DFT results

Q: What does DFT-PBEsol give for the (11-20) face of In2Pd4LaMg in #166 (6.8 Å film)?
A: The surface energy σ is 1.2 J m⁻².